Calculated properties

| Crystal | Symmetry | Theory | Remark | DOS near E_F (about ±0.4 eV) [states/eV per atom] | Spin polarisation in the vicinity of the Fermi level [%] | Largest local magnetic moment (spin contribution) [μB] |
|---|---|---|---|---|---|---|
| CaMn7O12 | Im-3 | DFT (LDA) | not the ground state | 0.452 | -15.84 | 3.731 |